First-principles data

An O atom (neighbours Zn at 1.97 Å (which has 4 O), In at 2.22 Å (4 O), In at 2.26 Å (5 O), In at 2.30 Å (5 O); 4.16 Å from the defect) at an O vacancy holding one H (charge 0; as H on metal; the missing O was bonded to 3 In; nearest metals In at 2.0 Å, In at 2.3 Å, Zn at 2.8 Å, In at 2.8 Å and Zn at 3.2 Å) in amorphous In-Zn-O with In:Zn = 1:1 was studied in HSE06 on r2SCAN geometries (remark: a learned potential made the glass; it may ionize in a larger cell; this form is never the stable one in HSE06), where its s contribution to the local spin moment in the PAW sphere equals 0.012 electrons and its p-orbital spin population in the atom's PAW sphere equals 0.064 electrons.